DFT (r2SCAN) predicts that Ba2Te2O5 (Pm, no. 6) has a number of electrons in occupied 5p states per Ba atom of 5.9, a barycentre of the filled part of the Ba 5p band referenced to the valence band edge E_v of -12.67 eV, a number of electrons in occupied 5s states per Te atom of 1.4, a barycentre of the filled part of the Te 5s band referenced to the valence band edge E_v of -10.37 eV, a number of electrons in occupied 5p states per Te atom of 2.6 and a barycentre of the filled part of the Te 5p band referenced to the valence band edge E_v of -4.55 eV.

DFT (r2SCAN) predicts that Ag2Sc6CO (Fm-3m, no. 225) has an EFG V_zz (O) of 0.00 ×10²¹ V/m².

DFT (r2SCAN) gives Y2AgAu4Al3 (P-4m2) an average QTAIM atomic volume of Y of 16.6 Å^3, an average QTAIM atomic volume of Ag of 20.0 Å^3, an average QTAIM atomic volume of Au of 29.8 Å^3 and an average QTAIM atomic volume of Al of 9.0 Å^3.

DFT (r2SCAN) gives FeScB4 (Pbam, no. 55) a B_0 of 241 GPa.

r2SCAN+rVV10 gives Tl2Au2P2Se6 (C2/m) a CBM effective mass of 0.30 mₑ.

DFT (r2SCAN) gives MoY2C2 (P4_2/mnm, no. 136) a ρ × λ (worst axis) of 33.8 ×10⁻¹⁶ Ω m².

DFT (r2SCAN) gives AlAuCaSr (Amm2, no. 38) an imaginary part of the dielectric constant due to interband transitions at 0.5 eV of 44, an imaginary part of the dielectric constant due to interband transitions at 0.75 eV of 34, an imaginary part of the dielectric constant due to interband transitions at 1 eV of 25, an imaginary part of the dielectric constant due to interband transitions at 1.25 eV of 17, an imaginary part of the dielectric constant due to interband transitions at 1.5 eV of 12 and an imaginary part of the dielectric constant due to interband transitions at 2 eV of 8.2.

r2SCAN+U gives Ca2NiRhO6 (C2/m) a nearest-neighbour Rh–O distance of 1.92 Å, a nearest-neighbour Ni–O distance of 2.00 Å and a nearest-neighbour Ca–O distance of 2.29 Å.

r2SCAN+rVV10 gives C11H16O2 (P21) a m_h* along b of 12 mₑ and a hole effective mass at 23° from the normal to the bc plane of 17 mₑ.

DFT (r2SCAN) gives Pt4PdTi (Cmmm, no. 65) an average QTAIM atomic volume of Ti of 8.8 Å^3, an average QTAIM atomic volume of Pd of 14.5 Å^3 and an average QTAIM atomic volume of Pt of 16.8 Å^3.

DFT (r2SCAN) gives In2Mg2SrBa (P-3m1, no. 164) an average QTAIM atomic volume of Ba of 33.6 Å^3, an average QTAIM atomic volume of Sr of 21.1 Å^3, an average QTAIM atomic volume of Mg of 14.7 Å^3 and an average QTAIM atomic volume of In of 56.8 Å^3.

DFT (r2SCAN) gives V2Nb (P6_3/mmc, no. 194) a density of states at the Fermi energy of 0.84 per eV per atom.

r2SCAN+U predicts that CeAsO3 (P21/c) has a magnetic moment per atom of 0.20 μB per atom.

DFT (r2SCAN) gives In2MgBa5 (I4/mcm, no. 140) a largest sphere-integrated spin magnetic moment of 0.13 μ_B.

r2SCAN+U gives ZnCrSnF6 (Cc) a heat of formation of -2.52 eV per atom.

DFT (r2SCAN) gives AlYGeO5 (Pbam, no. 55) a B_0 of 198 GPa.

DFT (r2SCAN) gives AgCuS4 (P2/c) an imaginary part of the dielectric constant due to interband transitions at 0.5 eV of 9.0, an imaginary part of the dielectric constant due to interband transitions at 0.75 eV of 32, an imaginary part of the dielectric constant due to interband transitions at 1 eV of 22, an imaginary part of the dielectric constant due to interband transitions at 1.25 eV of 17, an imaginary part of the dielectric constant due to interband transitions at 1.5 eV of 15 and an imaginary part of the dielectric constant due to interband transitions at 2 eV of 4.4.

DFT (r2SCAN) gives Ta3VRu2 (Cmmm) an imaginary part of the dielectric constant due to interband transitions at 0.5 eV of 74, an imaginary part of the dielectric constant due to interband transitions at 0.75 eV of 56, an imaginary part of the dielectric constant due to interband transitions at 1 eV of 51, an imaginary part of the dielectric constant due to interband transitions at 1.25 eV of 46, an imaginary part of the dielectric constant due to interband transitions at 1.5 eV of 43 and an imaginary part of the dielectric constant due to interband transitions at 2 eV of 33.

DFT (r2SCAN) gives Pt5PdCa6 (Cmmm, no. 65) a width of the hyperbolic region of 0.00 eV and a mean ε2 over 800–2500 nm (interband only, no Drude term) of 46.

r2SCAN+U predicts that NaMoO5P (C2/c, no. 15) has a number of electrons in occupied 4d states per Mo atom of 3.8, a barycentre of the filled part of the Mo 4d band referenced to the valence band edge E_v of -4.45 eV, a number of electrons in occupied 3p states per P atom of 1.0, a barycentre of the filled part of the P 3p band referenced to the valence band edge E_v of -7.38 eV, a number of electrons in occupied 2p states per O atom of 5.0 and a barycentre of the filled part of the O 2p band referenced to the valence band edge E_v of -4.95 eV.

r2SCAN+rVV10 predicts that Al2MgCl8 (C2/c, no. 15) has a m_h at 4° to [100] of 5.2 mₑ, a valence-band hole effective mass at an angle of 4° to the reciprocal axis c* of 11 mₑ and a m_h* along b of 11 mₑ.

r2SCAN+rVV10 predicts that C22H16N2O12 (P-1, no. 2) has a m_h at 7° to [001] of 11 mₑ and an effective mass of holes at 16° to the ac-plane normal of 32 mₑ.

DFT (r2SCAN) gives Pd3Te4 (C2/m, no. 12) an imaginary part of the dielectric constant due to interband transitions at 0.5 eV of 97, an imaginary part of the dielectric constant due to interband transitions at 0.75 eV of 83, an imaginary part of the dielectric constant due to interband transitions at 1 eV of 50, an imaginary part of the dielectric constant due to interband transitions at 1.25 eV of 38, an imaginary part of the dielectric constant due to interband transitions at 1.5 eV of 28 and an imaginary part of the dielectric constant due to interband transitions at 2 eV of 14.

DFT (r2SCAN) gives FeNi6Ge (P4/mmm) a magnetic moment per atom of 0.79 μB per atom.